DFT results

PET-MAD-S 1.6 (machine-learned potential) gives MoZn2 (R-3m) (remark: doubtful: the cell is unstable against strain in DFT) a second-order elastic constant C44 of 61.58 GPa, a Poisson's ratio from the Hill-averaged bulk and shear moduli of 0.334, a longitudinal sound speed in the polycrystalline material of 4.787 km s⁻¹, a vt (polycrystal) of 2.388 km s⁻¹ and an elastic-constant Debye temperature TD of 327.5 K. EAM (force field) predicts that PtAl4 (R-3m) (remark: doubtful: it relaxed to a cell whose proportions differ from the given one's by over 8%) has a second-order elastic constant C44 of 35.30 GPa, a Poisson's ratio from the Hill-averaged bulk and shear moduli of 0.331, a longitudinal sound speed in the polycrystalline material of 4.893 km s⁻¹, a vt (polycrystal) of 2.458 km s⁻¹ and an elastic-constant Debye temperature TD of 326.9 K. PET-OMat-S (machine-learned potential) predicts that CaAu5Zn (I-4m2) has a second-order elastic constant C44 of 13.98 GPa and a Poisson's ratio from the Hill-averaged bulk and shear moduli of 0.418. PBEsol gives Cs3WO3F3 (R3) a second-order elastic constant C44 of 13.72 GPa, a frequency of the highest optical mode at Γ in the computed cell of 893.0 cm⁻¹, a Poisson's ratio from the Hill-averaged bulk and shear moduli of 0.365, a longitudinal sound speed in the polycrystalline material of 2.834 km s⁻¹, a vt (polycrystal) of 1.307 km s⁻¹ and an elastic-constant Debye temperature TD of 158.4 K. MACE-MPA-0 (machine-learned potential) gives BaMg2P2O8 (P-3) a second-order elastic constant C44 of 21.58 GPa, a Poisson's ratio from the Hill-averaged bulk and shear moduli of 0.326, a longitudinal sound speed in the polycrystalline material of 5.639 km s⁻¹, a vt (polycrystal) of 2.864 km s⁻¹ and an elastic-constant Debye temperature TD of 380.2 K. PET-OMAD-S (machine-learned potential) predicts that ZnHg3S3Se (R3m) has a second-order elastic constant C44 of 14.50 GPa, a Poisson's ratio from the Hill-averaged bulk and shear moduli of 0.371, a longitudinal sound speed in the polycrystalline material of 3.348 km s⁻¹, a vt (polycrystal) of 1.518 km s⁻¹ and an elastic-constant Debye temperature TD of 175.4 K. PBEsol predicts that In2SnSe (I-42d) has a second-order elastic constant C44 of 21.49 GPa, a Poisson's ratio from the Hill-averaged bulk and shear moduli of 0.325, a longitudinal sound speed in the polycrystalline material of 3.330 km s⁻¹, a vt (polycrystal) of 1.695 km s⁻¹ and an elastic-constant Debye temperature TD of 177.0 K. PBEsol gives HfZrMn4 (F-43m) a second-order elastic constant C44 of 55.27 GPa, a maximum local spin moment of 0.776 μ_B, a Poisson's ratio from the Hill-averaged bulk and shear moduli of 0.376, a longitudinal sound speed in the polycrystalline material of 5.332 km s⁻¹, a vt (polycrystal) of 2.377 km s⁻¹ and an elastic-constant Debye temperature TD of 333.6 K. SevenNet-l3i5 (machine-learned potential) gives Ba2AuO4 (I4/mmm) a second-order elastic constant C44 of 33.72 GPa, a Poisson's ratio from the Hill-averaged bulk and shear moduli of 0.314, a longitudinal sound speed in the polycrystalline material of 4.440 km s⁻¹, a vt (polycrystal) of 2.314 km s⁻¹ and an elastic-constant Debye temperature TD of 298.7 K. PBEsol predicts that LaAuO (P4/nmm) has a second-order elastic constant C44 of 10.54 GPa, a Poisson's ratio from the Hill-averaged bulk and shear moduli of 0.375, a longitudinal sound speed in the polycrystalline material of 3.414 km s⁻¹, a vt (polycrystal) of 1.528 km s⁻¹ and an elastic-constant Debye temperature TD of 189.3 K. PET-OMat-S (machine-learned potential) predicts that AgLiIn2Se4 (I-4) has a second-order elastic constant C44 of 19.53 GPa, a Poisson's ratio from the Hill-averaged bulk and shear moduli of 0.328, a longitudinal sound speed in the polycrystalline material of 3.329 km s⁻¹, a vt (polycrystal) of 1.685 km s⁻¹ and an elastic-constant Debye temperature TD of 185.1 K. PET-OMat-S (machine-learned potential) gives Ba2Al7Sn (P-4m2) a second-order elastic constant C44 of 36.74 GPa, a Poisson's ratio from the Hill-averaged bulk and shear moduli of 0.270, a longitudinal sound speed in the polycrystalline material of 4.638 km s⁻¹, a vt (polycrystal) of 2.603 km s⁻¹ and an elastic-constant Debye temperature TD of 295.6 K. MACE-MPA-0 (machine-learned potential) predicts that InGa5P3Bi3 (P3m1) has a second-order elastic constant C44 of 13.42 GPa, a Poisson's ratio from the Hill-averaged bulk and shear moduli of 0.355, a longitudinal sound speed in the polycrystalline material of 3.184 km s⁻¹, a vt (polycrystal) of 1.508 km s⁻¹ and an elastic-constant Debye temperature TD of 166.9 K. PET-OMat-S (machine-learned potential) gives Zr2Cu2Si2AsP (P4mm) a second-order elastic constant C44 of 82.88 GPa, a Poisson's ratio from the Hill-averaged bulk and shear moduli of 0.245, a longitudinal sound speed in the polycrystalline material of 6.160 km s⁻¹, a vt (polycrystal) of 3.579 km s⁻¹ and an elastic-constant Debye temperature TD of 471.4 K. HSE06 gives MgTlO6Br (P312) a second-order elastic constant C44 of 28.24 GPa, a Poisson's ratio from the Hill-averaged bulk and shear moduli of 0.340, a longitudinal sound speed in the polycrystalline material of 5.537 km s⁻¹, a vt (polycrystal) of 2.729 km s⁻¹ and an elastic-constant Debye temperature TD of 406.0 K. PET-OMAD-S (machine-learned potential) gives AgScS2 (P3m1) a second-order elastic constant C44 of 14.71 GPa, a Poisson's ratio from the Hill-averaged bulk and shear moduli of 0.369, a longitudinal sound speed in the polycrystalline material of 4.828 km s⁻¹, a vt (polycrystal) of 2.196 km s⁻¹ and an elastic-constant Debye temperature TD of 271.4 K.